Cl/Si(100)-(2×1) with Cl-Si-Si-Cl dimers, etch step (*Si)2(*SiCl)SiCl + HCl(g) → (*Si)(*SiCl)SiCl2 + *SiH (HCl breaking the Si-Si back bond; biaxially strained by -2%), 1.14 nm² cell; r2SCAN+rVV10; dipole change Δμ per cell along the outward surface normal (TS minus starting surface): -0.05 e Å; transition-state Hirshfeld charge of the reacting chlorine atom: -0.12 e; transition-state Hirshfeld charge of the reacting hydrogen atom: -0.03 e; change Δp in the outward component of the cell's electric dipole moment from the starting surface to the final state with products adsorbed: 0.00 e Å